In experiments on ZnS (cubic, F-43m), the electron affinity is 3.9 eV (298 K). We ran DFT (PBE) on the (101̄0) face of wurtzite zinc sulfide (P6₃mc, #186) (10.0 Å slab) and found that its electron affinity (EA) is 3.78 eV.
We ran DFT (PBE) on the (11-20) surface of AsP (R3m) (21.8 Å film) and found that its electron affinity (EA) is 4.80 eV.
When MgO (Fm-3m) is measured, the electron affinity is 1 eV. When the (001) surface of MgO (Fm-3m) (12.6 Å film) is calculated with hybrid DFT (HSE06), the electron affinity (EA) is 1.37 eV.
Experiment gives AlN (phase not stated) an electron affinity of 1.9 eV (clean surface, approximate). When the (110) surface of AlN (F-43m) (9.3 Å film) is calculated with DFT (PBE), the electron affinity (EA) is 2.95 eV.
Experiment gives PbSe (Fm-3m) an electron affinity of 4.2 eV. When the (110) face of rocksalt lead selenide (10.9 Å slab) is calculated with DFT (PBE), the electron affinity (EA) is 4.33 eV.
We ran r²SCAN+rVV10 on the (010) face of monoclinic GaAlS₃ (Cc, #9) (12.8 Å slab) and found that its electron affinity (EA) is 4.17 eV.
We ran rev-vdW-DF2 on a sheet of BiSbSeTe2 (Pm) (2 layers) (remark: doubtful) and found that its electron affinity (EA) is 4.69 eV.
We ran DFT-LDA on the (112̄0) face of trigonal CSi₃ (P3m1, #156) (8.4 Å slab) and found that its electron affinity (EA) is 4.64 eV.
We ran DFT-LDA on the (112̄0) face of trigonal K₂PtC₂ (P3̄m1, #164) (10.2 Å slab) and found that its electron affinity (EA) is 2.00 eV.
When a neutral tellurium antisite on the arsenic site in a sheet of arsenic telluride (30-atom simulation cell) is calculated with DFT (r2SCAN) (remark: doubtful), the electron affinity (EA) is 3.96 eV.
When the (010) surface of Sc3AlN4 (C2/m) (7.7 Å film) is calculated with r²SCAN+D3(BJ), the electron affinity (EA) is 2.65 eV.
We ran PBEsol+D3(BJ) on the (110) face of argutite (germanium dioxide) (9.4 Å slab) and found that its electron affinity (EA) is 6.37 eV.